Computed values

formula, symmetry, case, method, remark, result
UFe3B2, P6/mmm, +4.5% biaxial strain in the (0001) plane, CHGNet 0.3.0 (machine-learned potential), -, "energy relative to the unstrained cell 27.84 meV/atom; mean in-plane stress, positive in tension 11.15 GPa"
W4CuAgGa2, Pm, under biaxial strain of -1.5% in the (001) plane, PBEsol, -, "density of states within about 0.2 eV of the Fermi level 0.429 states/eV per atom; energy relative to the unstrained cell 8.560 meV/atom; mean in-plane stress, positive in tension -6.267 GPa"
LiLuNiPb, F-43m, under biaxial strain of +1.5% in the (001) plane, MACE-MPA-0+D3(BJ) (machine-learned potential), -, "energy relative to the unstrained cell 4.046 meV/atom; mean in-plane stress, positive in tension 2.529 GPa"
chalcopyrite CuGaS2, I-42d, "-3.6% biaxial strain in the (110) plane, other dimensions held", HSE06, -, mean distance to the nearest neighbour 2.247 Å; shortest distance from S to its first shell of neighbours 2.243 Å; longest distance from S to its first shell of neighbours 2.266 Å
Ba2GaO3Br, P4/nmm, constrained to the Ba2InO3Br lattice, MS1, doubtful, hole mass (harmonic mean over directions) 2.352 m_e
VPt2Se3Te3, P3m1, -, v2-sregTM, -, net moment 0.17 μB per atom
YTiCu6, Pmm2, -, SevenNet-l3i5 (machine-learned potential), without LO-TO splitting, top optical phonon 253 cm⁻¹
Co2Ni3Pt5Cu6, P1, "P1 ordering, 59% unlike pairs", BEEF-vdW, -, calculated band gap 0.00 eV